Crystal & Space group & Method & Result & observed \\
\hline
NbB$_{2}$ & I4$_{1}$/amd & r2SCAN & resistivity ρ$_{a}$ at room temperature 9.2 μΩ·cm; resistivity ρ$_{c}$ at room temperature 10 μΩ·cm & NbB2 (P6/mmm): resistivity 32 μΩ cm (300 K); NbB2 (hexagonal, P6/mmm): resistivity 32 μΩ cm \\
Ca5ZnO6 & C2/m & r2SCAN & average vibrational frequency of the calcium atoms 247 cm-1; average vibrational frequency of the zinc atoms 98 cm-1; average vibrational frequency of the oxygen atoms 347 cm-1 & - \\